When the (100) surface of ZrVP in Pnma (9.8 Å thick film) is calculated with GGA-PBEsol, the work function Φ is 4.65 eV. When the (101̄0) surface of Nb₂N₃ in P3̄m1 (10.4 Å thick film) is calculated with r²SCAN, the work function Φ is 3.50 eV. We ran GGA-PBEsol on the (100) surface of Ru2CuAl6 in C2/m (8.4 Å film) and found that its work function Φ is 3.89 eV. We ran GGA-PBEsol on the (001) surface of HfZrN2 in I41/amd (4.6 Å film) and found that its work function Φ is 2.82 eV. When the (100) surface of PtPb₄ in P4/nbm (10.0 Å thick film) is calculated with GGA-PBEsol, the work function Φ is 3.97 eV. When the (110) surface of TiMoN in I4₁md (4.4 Å thick film) is calculated with vdW-DF-C09, the work function Φ is 3.38 eV. We ran r²SCAN on the (11-20) surface of FeCoSi4 in R-3m (5.7 Å film) (remark: doubtful) and found that its work function Φ is 4.87 eV. We ran GGA-PBE on the (100) surface of PNbS₄ in I4̄ (14.1 Å thick film) (remark: doubtful: the cells may differ in a second way, such as a distortion that only some of them made, so their differences needn't come from the stated change) and found that its work function Φ is 5.60 eV. We ran GGA-PBEsol on the (100) surface of ZrCuSiAs in P4/nmm (3.6 Å thick film) and found that its work function Φ is 4.76 eV. We ran rVV10 on the (0001) surface of hexagonal WSi₂ (11.1 Å thick film) and found that its work function Φ is 4.52 eV. As measured, WSi2 (I4/mmm) has a work function of 4.7 eV (approximate mid-value of reported values). When the (010) surface of CoPt₂Ni₂ in Imm2 (7.2 Å thick film) is calculated with PW91, the work function Φ is 5.21 eV. When a sheet of ZrSnS₂Se₂ in Pm (2-layer stack) is calculated with PBE+D3(BJ) (remark: doubtful), the work function Φ is 5.99 eV. When a sheet of VCl₃ is calculated with GGA-PBEsol, the work function Φ is 5.66 eV. When the (110) surface of FeCoB in Fmmm (5.3 Å thick film) is calculated with GGA-PBE, the work function Φ is 4.18 eV. When a (010) film of TiMo (parent-cubic {110} orientation, thickness of about 12 Å, with replacement of the outermost titanium by aluminum) is calculated with r²SCAN, the work function Φ is 4.51 eV. When a sheet of TaS₂ is calculated with revPBE, the work function Φ is 5.81 eV. When the (001) surface of rock-salt ZrN in Fm-3m (4.6 Å film) is calculated with GGA-PBEsol, the work function Φ is 2.62 eV. In the lab, ZrN (Fm-3m) shows a work function of 3.9 eV. We ran GGA-PBEsol on the (100) surface of HfTiGe₂Si₂ in C2 (4.3 Å thick film) and found that its work function Φ is 4.28 eV. When a (11-20) film of CoAg (around 8 angstroms thick, outermost silver swapped out for copper) is calculated with RPBE, the work function Φ is 4.12 eV. We ran GGA-PBE on the (001) surface of rock-salt LuS in Fm-3m (8.0 Å film) and found that its work function Φ is 2.31 eV. We ran GGA-PBEsol on the (001) surface of LaTiGe₂ in Cmcm (4.1 Å thick film) and found that its work function Φ is 3.30 eV. We ran r²SCAN on the (112̄0) surface of δ-WN (7.1 Å thick film) and found that its work function Φ is 4.54 eV. In experiments on WN (phase not stated), the work function is 5 eV. We ran GGA-PBEsol on the (010) surface of FeNiB₂ in Pmc2₁ (7.8 Å thick film) (remark: doubtful) and found that its work function Φ is 5.26 eV. When the (111) surface of fluorite-type NiSi₂ (15.6 Å thick film) is calculated with LDA, the work function Φ is 4.75 eV. Experimentally, NiSi2 (Fm-3m) has a work function of 5.03 eV. We ran GGA-PBE on the (110) surface of B2 RuAl (6.4 Å thick film) and found that its work function Φ is 4.71 eV. When a (11-20) film of Y₂C (around 7 angstroms thick, outermost yttrium swapped out for lutetium) is calculated with LDA, the work function Φ is 3.11 eV. We ran r²SCAN on the (101̄0) surface of alpha-Hf (10.9 Å thick film) and found that its work function Φ is 3.89 eV. Experiment gives Hf (P63/mmc) a work function of 3.53 eV (Richardson plot, bulk metal, thermionic emission). When the (010) surface of NiSi in Pmmn (8.2 Å thick film) is calculated with GGA-PBEsol, the work function Φ is 4.93 eV. In experiments on NiSi (Pnma), the work function is 4.84 eV. We ran GGA-PBE on a (0001) film of Co (about 14 Å thick) and found that its work function Φ is 4.95 eV. We ran GGA-PBE on the (100) surface of NbO₂ in C2/m (6.2 Å thick film) and found that its work function Φ is 2.90 eV. We ran GGA-PBE on a neutral tellurium vacancy defect (VTe) in a sheet of HfSTe (in-plane strain ε_xx = ε_yy = +2%, 36 atoms per cell) (remark: doubtful) and found that its work function Φ is 4.46 eV. We ran GGA-PBE on the (10-10) surface of SnGe in P-3m1 (7.4 Å film, hydrogen-capped) (remark: doubtful) and found that its work function Φ is 4.40 eV.